Calculated properties

formula; space group; method; remark; top zone-centre optical mode [cm^-1]
Ca2CdTe3; Immm; DFT (LDA); without LO-TO splitting; 197
Cd3AsCl3; Pm; DFT (PBEsol); without LO-TO splitting; 248
ZrRh8; I4/mmm; GFN1-xTB (tight binding); without LO-TO splitting; 212
SbAlB2P4; P3m1; PET-MAD-S 1.6 (machine-learned potential); without LO-TO splitting; 706
Hf3ZrCu4; P4/mmm; MACE-MPA-0 (machine-learned potential); without LO-TO splitting; 140
GdCuAl4Ge2; R-3m; SevenNet-l3i5 (machine-learned potential); without LO-TO splitting; 270
C10H20MgO12; P-1; rVV10; without LO-TO splitting; 3432
Cd5Zn3Se6Te2; R3m; PET-MAD-S 1.6 (machine-learned potential); without LO-TO splitting; 229
CaRhPdGe2; I-4m2; hybrid DFT (HSE06); without LO-TO splitting; 242
W4PdGaS8; F-43m; DFT (PBEsol); without LO-TO splitting; 601
Cs3Cl2Br; P-6m2; PET-OMat-S (machine-learned potential); without LO-TO splitting; 133
KO3Br; P21/m; DFT (PBEsol); without LO-TO splitting; 795